the aqueous cleavage of the Ge-O bond of Ge(GeH3)2(OH)-OGeH3 (a cluster model of germanium's native oxide) by HF2⁻, 3 further explicit waters, etchant at 1 mol/L, associative path / ωB97M-V/C-PCM//B3LYP-D4 (remark: this method missed its lab check; the change with temperature is unreliable) / log10 of the pseudo-first-order Eyring rate constant per bond in s⁻¹ at 80 °C and 1 mol/L etchant 3.5
a-InGaZnO (In:Ga:Zn = 1:1:4), O atom (neighbours Ga at 1.90 Å (which has 4 O), Ga at 1.91 Å (4 O), Zn at 1.95 Å (4 O), Zn at 2.27 Å (4 O); 1.59 Å from the defect) at an O vacancy (charge +2; the missing O was bonded to 1 In, 1 Ga and 2 Zn; nearest metals Zn at 2.1 Å, Zn at 2.3 Å, Ga at 2.3 Å, In at 2.6 Å and Ga at 2.9 Å) / r²SCAN ΔSCF (remark: not checked against measurements; a learned potential made the glass; without the cell's charged background, about 0.2 eV higher per unit of positive charge) / O 1s core-level binding energy shift relative to the O average in the defect-free film 1.22 eV
distorted, bare (100) slab of cubic TaN, N atom (bonded to H and 2 C, and to Ta of the surface) of intact adsorbed pyrrole, at a coverage of 0.65/nm² / r²SCAN on r²SCAN+rVV10 geometries (remark: the thin slab distorts; the surface is metastable, as it has a lower form) / ground-state Bader charge of N -1.06 e / QTAIM charge of N in the presence of the core hole, including the hole's charge -1.12 e / Bader electrons gained by the adsorbate upon core-hole creation (overestimates the charge transfer) 0.57
one N2 molecule on free-standing monolayer 1H-MoS2 with a vacancy of one Mo and three of its S neighbours (cut from the upper face), chemisorbed / HSE06-D3(BJ) on r²SCAN+rVV10 geometries (remark: the defect has reconstructed, with an atom moved to another site; one such state, which may not be the lowest) / calculated Γ-point energy gap E_g in a supercell with 77 sheet atoms 1.36 eV
F⁻-mediated scission of the Si-Si σ bond in SiH₃-SiH₃ in water (cluster model of silicon), 1 M etchant, 6 more waters treated explicitly, direct channel with no intermediate adduct, distinct from the lowest-lying path found / r²SCAN-D4/SMD//B3LYP-D4 (remark: this method missed its lab check; rough, as a constrained structure stands in for a saddle) / Gibbs free energy barrier at 25 °C (largest rise from the reactants or any preceding minimum) 98.4 kJ/mol
zirconium(IV) silicate (ZrSiO₄) (space group I4₁/amd), F–N complex (F(O)–N(O)), charge +1, spin 1/2, about Cs symmetry, nucleus: O with 1 Si at 1.63 Å and 2 Zr at 2.12 to 2.33 Å, 2.99 Å from the atom with the most spin, mean of 2 alike / r²SCAN on HSE06 geometries (remark: in a test radical the isotropic part was over 25% off the all-electron value) / ¹⁷O isotropic hyperfine coupling constant -4.48 MHz / A_dip(¹⁷O) (A∥ = A_iso + 2A_dip) -2.44 MHz
c-diindium trioxide, N–Si complex (N(O)–Si(In)), most favourable atomic arrangement for each defect charge / HSE06 (remark: an unsure charge correction; not checked against measurements) / defect relaxation volume in charge state +3 at E_F = E_VBM 0.2 Å³ / Ω_rel for q = +3 with E_F at the conduction-band minimum 18.1 Å³
fluorinated bixbyite Y2O3(111), with 3.1 F per nm², ligand transfer F* + TiCl4 → Cl* + TiFCl3, which hands Cl to a top Y atom (originally bonded to 3 O and 3 F), 1.94 nm² cell / r²SCAN+rVV10 (remark: this method missed its lab check on barriers; the ligand ends on another atom; the products lie above the transition state; the reagent may bind far more strongly at the surface's O; the saddle covers only part of the step) / highest overall barrier between any state and a later state, with the desorption step counted 1.98 eV
Al3Zr (space group I4/mmm), free-standing 5.38 nm thick (001) film, D023 structure, 37 atomic layers, both faces Al-terminated and cut 2.14 Å above the next Al/Zr layer, 300 K, current along [110] / RPBE on rescaled r²SCAN geometries (remark: not checked against measurements) / ballistic conductance per unit width for a Fermi level shift of -0.2 eV 27.5 G₀/nm / ballistic conductance per unit width for a Fermi level shift of -0.1 eV 29.5 G₀/nm / ballistic conductance per unit width for a Fermi level shift of +0.1 eV 31.0 G₀/nm / ballistic conductance per unit width for a Fermi level shift of +0.2 eV 32.2 G₀/nm
H₁₂Si₁₀₈ model of a-Si:H with 10% H, reaction Si-H + HBr → Si-Br + H2 of one molecule with one Si-H bond, one 1.5 Å bond taken as representative, with the attacked Si bonded to 2 H and 2 Si and the leaving H bonded to 1 Si / PBE0-D3(BJ) on r²SCAN+rVV10 geometries (remark: a learned potential made the glass; the molecule splits at another bond first) / calculated E_g (supercell, Γ, product state) 2.25 eV
the gas-phase oxidative addition Pt(CH3)2(CO)2 + Cl2 → Pt(CH3)2Cl2(CO)2 / ωB97M-V//ωB97X-D3(BJ) (remark: this method missed its lab check on transition metals' reaction enthalpies) / heat of reaction ΔH at 298 K -152.7 kJ/mol / Gibbs free energy change for the reaction at 100 °C and 1 bar -93.3 kJ/mol / Gibbs free energy change for the reaction at 200 °C and 1 bar -77.0 kJ/mol / Gibbs free energy change for the reaction at 300 °C and 1 bar -60.9 kJ/mol / Gibbs free energy change for the reaction at 400 °C and 1 bar -44.9 kJ/mol
indium zinc oxide (amorphous, 2 In per 1 Zn), O atom (bonded to 2 In and 2 Zn; 3.69 Å from the defect) at an O vacancy holding one H (charge +1; as H on metal; the missing O was bonded to 3 In and 1 Zn; nearest metals In at 2.1 Å, Zn at 2.4 Å, In at 2.6 Å, In at 2.7 Å and In at 3.0 Å) / HSE06 on r²SCAN geometries (remark: such values missed their lab check; a learned potential made the glass; includes a lasting rearrangement of the glass; the sign means little, as η is near 1) / oxygen-17 quadrupolar coupling C_Q 2.99 MHz